## ZrCl2(OSiH3)⁺ + Cl + 2e⁻ channel in electron ionization of gaseous ZrCl3(OSiH3)
r2SCAN-D4//ωB97X-D3(BJ) results
remark: not checked against measurements
thermodynamic threshold energy at 0 K: 12.26 eV

## dissociative electron ionisation of an isolated C2F5Br molecule giving neutral C2F5, Br⁺ and 2 outgoing electrons, parent molecule: bromopentafluoroethane
CCSD(T)//ωB97X-D3(BJ) results
thermodynamic threshold energy at 0 K: 14.59 eV

## gas-phase dissociative electron attachment e⁻ + SnCl4(SMe2) → SnCl3(SMe2)⁻ (as loosely held pieces) + Cl
PBE0-D3(BJ)//ωB97X-D3(BJ) results
remark: not checked against measurements
thermodynamic threshold energy at 0 K: -0.31 eV

## gas-phase dissociative ionization e⁻ + W(SiMe3)F5 → W(SiMe3)F4⁺ + F + 2 e⁻
ωB97M-V//ωB97X-D3(BJ) results
remark: not checked against measurements; a ground state's spin is unsure
thermodynamic threshold energy at 0 K: 11.94 eV

## gas-phase dissociative ionization e⁻ + SeMeCl → SeMe + Cl⁺ + 2 e⁻
B2GP-PLYP-D3(BJ)//ωB97X-D3(BJ) results
remark: not checked against measurements
thermodynamic threshold energy at 0 K: 15.43 eV

## gas-phase dissociative electron attachment e⁻ + Ni(EtCp)F → NiF⁻ + EtCp
r2SCAN-D4//ωB97X-D3(BJ) results
remark: not checked against measurements; a ground state's spin is unsure
thermodynamic threshold energy at 0 K: 2.22 eV

## gas-phase dissociative electron attachment e⁻ + GaMe2F → GaMe2⁻ + F
ωB97M-V//ωB97X-D3(BJ) results
remark: not checked against measurements
thermodynamic threshold energy at 0 K: 4.83 eV

## the gas-phase dissociative ionization e⁻ + BH2(CF3) → BH(CF3)⁺ + H + 2 e⁻
ωB97M-V//ωB97X-D3(BJ) results
remark: not checked against measurements
thermodynamic threshold energy at 0 K: 13.37 eV